First-principles data

orthorhombic SiC [No. 58]
functional: DD-RSH-CAM
offset of the lowest direct gap above the band gap calculated with DD-RSH-CAM: 0.46 eV

MgSiO3 [Pbcn]
functional: DD-RSH-CAM
offset of the lowest direct gap above the band gap calculated with DD-RSH-CAM: 0.00 eV

NaCuAl2Te4 [C2]
functional: DD-RSH-CAM with spin-orbit coupling
offset of the lowest direct gap above the band gap calculated with DD-RSH-CAM: 0.00 eV

CaPdO3 [Cmcm]
functional: DD-RSH-CAM with spin-orbit coupling
offset of the lowest direct gap above the band gap calculated with DD-RSH-CAM: 0.01 eV

rhombohedral Na6Be3(BO3)4 [No. 161]
functional: DD-RSH-CAM
offset of the lowest direct gap above the band gap calculated with DD-RSH-CAM: 0.00 eV

PbC2NH8I2Br [P1]
functional: DD-RSH-CAM with spin-orbit coupling
offset of the lowest direct gap above the band gap calculated with DD-RSH-CAM: 0.00 eV

monoclinic LiCaCuGeS4 [No. 7]
functional: DD-RSH-CAM with spin-orbit coupling
offset of the lowest direct gap above the band gap calculated with DD-RSH-CAM: 0.04 eV

hexagonal GaSe (gallium selenide) [No. 187]
functional: DD-RSH-CAM with spin-orbit coupling
offset of the lowest direct gap above the band gap calculated with DD-RSH-CAM: 0.06 eV

PtHfO4 [Cmmm]
functional: DD-RSH-CAM with spin-orbit coupling
offset of the lowest direct gap above the band gap calculated with DD-RSH-CAM: 0.00 eV

tetragonal NiSi3P4 [No. 121]
functional: DD-RSH-CAM
offset of the lowest direct gap above the band gap calculated with DD-RSH-CAM: 0.10 eV

orthorhombic Zn2PN3 [No. 36]
functional: DD-RSH-CAM with spin-orbit coupling
offset of the lowest direct gap above the band gap calculated with DD-RSH-CAM: 0.86 eV

CuBS2 [I-42d]
functional: DD-RSH-CAM with spin-orbit coupling
offset of the lowest direct gap above the band gap calculated with DD-RSH-CAM: 0.00 eV

KNaCuAsS4 [I-4]
functional: DD-RSH-CAM with spin-orbit coupling
offset of the lowest direct gap above the band gap calculated with DD-RSH-CAM: 0.12 eV

orthorhombic ScAl2N3 (scandium aluminum nitride) [No. 36]
functional: DD-RSH-CAM
offset of the lowest direct gap above the band gap calculated with DD-RSH-CAM: 0.00 eV

perovskite KTaO3
functional: DD-RSH-CAM with spin-orbit coupling
offset of the lowest direct gap above the band gap calculated with DD-RSH-CAM: 0.62 eV

LiNbO2 [P63/mmc]
functional: DD-RSH-CAM with spin-orbit coupling
offset of the lowest direct gap above the band gap calculated with DD-RSH-CAM: 0.00 eV

cubic MnTaTe (manganese tantalum telluride) [No. 216]
functional: DD-RSH-CAM with spin-orbit coupling
offset of the lowest direct gap above the band gap calculated with DD-RSH-CAM: 0.44 eV

monoclinic Zn2GeSiN4 [No. 4]
functional: DD-RSH-CAM with spin-orbit coupling
offset of the lowest direct gap above the band gap calculated with DD-RSH-CAM: 0.00 eV

macedonite (PbTiO3)
functional: DD-RSH-CAM with spin-orbit coupling
offset of the lowest direct gap above the band gap calculated with DD-RSH-CAM: 0.37 eV

trigonal Zr3SeS5 [No. 157]
functional: DD-RSH-CAM with spin-orbit coupling
offset of the lowest direct gap above the band gap calculated with DD-RSH-CAM: 0.64 eV

trigonal MgBe2N2 (magnesium beryllium nitride) [No. 164]
functional: DD-RSH-CAM
offset of the lowest direct gap above the band gap calculated with DD-RSH-CAM: 1.05 eV

orthorhombic BiNbO2(SeO3)2 [No. 39]
functional: DD-RSH-CAM with spin-orbit coupling
offset of the lowest direct gap above the band gap calculated with DD-RSH-CAM: 0.28 eV

rhombohedral Hf(SeO3)2 [No. 148]
functional: DD-RSH-CAM with spin-orbit coupling
offset of the lowest direct gap above the band gap calculated with DD-RSH-CAM: 0.56 eV

rhombohedral AlRhO3 (aluminum rhodium oxide) [No. 148]
functional: DD-RSH-CAM with spin-orbit coupling
offset of the lowest direct gap above the band gap calculated with DD-RSH-CAM: 0.02 eV